DFT results

r2SCAN+D3(BJ)+SOC run on C5 Hf1 Ti4 [I4/m, No. 87] (remark: doubtful: it includes the strain energy of another functional's geometry) finished: ΔH_f = -1.0 eV atom⁻¹
PBEsol run on Mo3 Ti4 [C2/m, No. 12], (100) surface plane, 9.5 Å film finished: near-Fermi-level density of states (DOS, window half-width ≈ 0.2 eV) = 1.301 states/eV per atom
r2SCAN run on In3 Ru1, slab model of the (100) surface, about 10 Å thick, with Ga for the outermost In finished: work function Φ = 4.3 eV
r2SCAN run on B2 C1 U1 [Pmma, No. 51] finished: near-Fermi-level density of states (DOS, window half-width ≈ 0.2 eV) = 1.078 states/eV per atom